Formula & Symmetry & Functional & ΔH$_f$ [eV per atom] \\
\hline
tetragonal Na$_2$HgSnSe$_4$ & #82 & r2SCAN+rVV10 & -0.73 \\
rhombohedral V$_6$Fe$_7$ & #166 & r2SCAN & 0.01 \\
langbeinite-type K$_2$Mg$_2$Be$_3$F$_{12}$ & - & r2SCAN & -3.56 \\
hexagonal LuCuGe & #187 & r2SCAN & -0.65 \\
orthorhombic TaO(AsO$_4$) & #62 & r2SCAN+rVV10 & -2.23 \\
zinc blende BePo & - & r2SCAN & -0.12 \\
orthorhombic Ho$_2$Rh$_5$B$_4$ & #69 & r2SCAN+rVV10 & -0.80 \\
cubic Nb$_5$W$_3$ & #229 & r2SCAN & -0.02 \\